Computed values

Crystal & Symmetry & Theory & Result \\
\hline
tetragonal intermetallic Zr2CuHg & P4/mmm & PET-OMat-S (machine-learned potential) & C44 48.43 GPa; Poisson's ratio (Voigt–Reuss–Hill average) 0.391; longitudinal wave velocity of the polycrystalline aggregate 3.813 km s⁻¹; transverse elastic wave velocity in the polycrystal 1.614 km s⁻¹; Debye temperature from elastic wave velocities 202.1 K \\
tetragonal intermetallic FeNiCu2 & I-4m2 & MACE-MPA-0 (machine-learned potential) & V/N 11.7 Å^3/atom \\
rhombohedral CaLaSeTe & R3m & TPSS & theoretical electronic band gap 0.00 eV \\
tetragonal intermetallic W5TiAl2 & P-4m2 & optB88-vdW & density of states within about 0.2 eV of the Fermi energy 0.500 states/eV per atom \\